Calculated properties

AuCu6Pd12 [R-3, no. 148] by r²SCAN -> energy of formation -0.07 eV per atom